DFT results

crystal; case; theory; remark; result
[WO2Cl(OH)2(H2O)]⁻(aq) + Cl⁻(aq) + H⁺(aq) ⇌ [WO2Cl2(OH)(H2O)]⁻(aq) + H2O; -; ωB97M-V/SMD//B3LYP-D4 with 12 explicit outer waters; not checked against measurements, and ωB97M-V/SMD's mean absolute error on binding constants is 1.8 log units; "log K at 25 °C -3.8; standard reaction Gibbs energy at 25 °C 22.0 kJ mol⁻¹"
reaction [TiO(HPO4)(H2O)4] + H3PO4 ⇌ [TiO(H2PO4)2(H2O)3] + H2O in aqueous solution; ligand, in any protonation state: phosphate; LC-ωPBE-D3(BJ)/SMD//B3LYP-D4 with no outer waters; not checked against measurements, and ωB97M-V/SMD's mean absolute error on binding constants is 8.1 log units; log K at 25 °C 10.0
the aqueous equilibrium [TaO(OH)3(H2O)2] + HCO3⁻ + H⁺ ⇌ [Ta(HCO3)(OH)4(H2O)] + H2O; ligand, in any protonation state: carbonate; LC-ωPBE-D3(BJ)/SMD//B3LYP-D4 with no outer waters and a literature proton hydration energy; not checked against measurements, and ωB97M-V/SMD's mean absolute error on binding constants is 8.1 log units; log K at 25 °C 9.8
complexation of aqueous Hf(C3H2O4)(OH)2(H2O)3 by C3H4O4 to form Hf(C3H2O4)2(H2O)3 plus 2 H2O; ligand, in any protonation state: malonate; ωB97M-V/C-PCM//B3LYP-D4 with no outer waters; not checked against measurements, and ωB97M-V/SMD's mean absolute error on binding constants is 8.1 log units; log K at 25 °C 4.6
aqueous equilibrium [MoO(OH)3(H2O)] + Cl⁻ + H⁺ ⇌ [MoOCl(OH)2(H2O)2]; -; PBE0-D3(BJ)/SMD//B3LYP-D4 with 12 explicit outer waters; not checked against measurements, and ωB97M-V/SMD's mean absolute error on binding constants is 1.8 log units; log K at 25 °C -0.8
complexation of aqueous MoO2(OH)2(H2O) by C6H8O7 to form MoO2(C6H7O7)(OH) plus 2 H2O; ligand, in any protonation state: citrate; r2SCAN-D4/SMD//B3LYP-D4 with no outer waters; not checked against measurements, and ωB97M-V/SMD's mean absolute error on binding constants is 8.1 log units; log K at 25 °C 4.7
reaction [Zr(OH)2(H2O)6]²⁺ + C2H5NO2 ⇌ [Zr(C2H5NO2)(OH)2(H2O)4]²⁺ + 2 H2O in aqueous solution; ligand, in any protonation state: glycinate; ωB97M-V/SMD//B3LYP-D4 with 12 explicit outer waters; not checked against measurements, and ωB97M-V/SMD's mean absolute error on binding constants is 1.8 log units; "log K at 25 °C 0.6; standard reaction Gibbs energy at 25 °C -3.5 kJ mol⁻¹"
aqueous equilibrium [NbO(OH)4(H2O)]⁻ + H3PO4 ⇌ [NbO(HPO4)(OH)2(H2O)]⁻ + 2 H2O; ligand, in any protonation state: phosphate; r2SCAN-D4/SMD//B3LYP-D4 with 12 explicit outer waters; not checked against measurements, and ωB97M-V/SMD's mean absolute error on binding constants is 1.8 log units; log K at 25 °C 2.6